First-principles data

r²SCAN predicts that P6_3mc ZnS (stress-free, single domain) (remark: not checked against measurements) has an elastic modulus C11 of 127 GPa, an elastic modulus C12 of 59 GPa, an elastic modulus C13 of 45 GPa, an elastic modulus C33 of 152 GPa and an elastic modulus C44 of 30 GPa.

r²SCAN predicts that polar orthorhombic (Pca21) ZrO2 with Ce on 6.25% of the cation sites (ε_biax = -2%, (001) film, one Zr30Ce2O64 SQS, monodomain, axes: 1 long, 3 along P (P = 0 in fluorite)) (remark: not checked against measurements) has an elastic modulus C11 of 418 GPa, an elastic modulus C22 of 389 GPa, an elastic modulus C33 of 404 GPa, an elastic modulus C23 of 149 GPa, an elastic modulus C13 of 134 GPa and an elastic modulus C12 of 187 GPa.

r²SCAN+rVV10 gives the polar Pca2₁ phase of Hf0.5Zr0.5O2 with 3.12 cat.% Mg and compensating vacancies on 1.56% of O sites (ε_biax = 0%, (111) film, one Zr16Hf15MgO63 SQS, monodomain, axes: 1 long, 3 along P (P = 0 in fluorite)) (remark: not checked against measurements) an elastic modulus C11 of 371 GPa, an elastic modulus C22 of 391 GPa, an elastic modulus C33 of 389 GPa, an elastic modulus C23 of 128 GPa, an elastic modulus C13 of 112 GPa and an elastic modulus C12 of 143 GPa.

LDA gives wurtzite GaN with Li on 2.08% of the cation sites and Hf on 4.17% of the cation sites (stress-free, one quasi-random Ga45Hf2LiN48 cell, single domain) (remark: not checked against measurements) an elastic modulus C11 of 343 GPa, an elastic modulus C12 of 136 GPa, an elastic modulus C13 of 106 GPa, an elastic modulus C33 of 368 GPa and an elastic modulus C44 of 90 GPa.